compound & symmetry & case & theory & result \\
\hline
corundum-type gallium sesquioxide(0001) surface & - & d$_{slab}$ = 6.7 Å & BLYP & ionisation energy 6.95 eV \\
In$_2$Ga$_3$AlN$_6$ & P3m1, No. 156 & - & HSEsol & calculated maximum gap around the Fermi energy 1.530 eV; calculated E$_{LUMO}$ − E$_{HOMO}$ 1.530 eV \\
strontium disilicide (SrSi$_2$) & P4$_1$32, No. 213 & $\mathrm{Ba_{Sr}}$, 25% Ba doping & r²SCAN & length of lattice vector a 6.592 angstrom; mean dopant–neighbour distance over the 8 closest atoms 3.351 angstrom; per-atom volume change ΔV/V$_0$ 2.405 % \\
Pb$_5$Se$_3$Te$_2$(100) surface & C2/m, No. 12 & d$_{slab}$ = 6.4 Å & PET-OMat-S (machine-learned potential) & surface energy 0.37 J/m² \\